Computed values

vdW-DF-cx run on W₂As₃S₄ in P312 finished: net spin moment = 0.00 μB per atom
DFT-r2SCAN run on TiB4 in C2/m finished: net spin moment = 0.00 μB per atom
r²SCAN+U run on Li₄Fe₃CrO₈ in C222 (remark: the magnetic order is undecided) finished: net spin moment = 0.12 μB per atom
DFT-r2SCAN run on BaW₂₄Al₄B₂₄As₂ in P4̄2m finished: net spin moment = 0.00 μB per atom
DFT-r2SCAN run on Sc₁₀RuRhPd₆CuHg in P4mm finished: net spin moment = 0.00 μB per atom
DFT-r2SCAN run on Na₂YF₅ in Cmcm finished: net spin moment = 0.00 μB per atom
DFT-r2SCAN run on CaMg2B14C6N8 in P-3 finished: net spin moment = 0.00 μB per atom
DFT-r2SCAN run on Co₄NbNTe₄ in I4/m finished: net spin moment = 0.00 μB per atom
DFT-r2SCAN run on Al2Si34C35O in Pm finished: net spin moment = 0.00 μB per atom
r²SCAN+rVV10 run on AgHg₂InS₄ in Cm finished: net spin moment = 0.00 μB per atom
DFT-r2SCAN run on KSc₅Ir₄Ag₂ in P4/mmm finished: net spin moment = 0.00 μB per atom
DFT-HSE06 run on CuGa₂O₂(PO₄) in C2 finished: net spin moment = 0.00 μB per atom